Calculated properties

[rev-vdW-DF2] clean aluminum (111) surface, ordered monolayer of the carboxylic acid C3H6O2 (R-COOH → RCOO* + ½ H2, R = ethyl), 1-molecule cell, 3.63 molecules/nm² (remark: not checked against measurements): work function of the bare surface = 4.25 eV